DFT results

When orthorhombic Cu2GaTe3 (011) (space group Imm2) is calculated with r2SCAN, the surface energy is 0.40 J/m². When orthorhombic SrV2O5 (101) (space group Pmmn) is calculated with r²SCAN+U, the surface energy is 0.85 J/m².